## potassium copper niobium sulfide K2CuNbS4 (#70), (011)-oriented surface, top layer K, then S, from the bulk band edges
HSE06 results
electron affinity: 1.86 eV

## gadolinium yttrium oxide Gd11Y5O24 (#5), (001)-oriented surface, top layer GdO3, then 2 Gd, from the bulk band edges
HSE06 results
electron affinity: 0.25 eV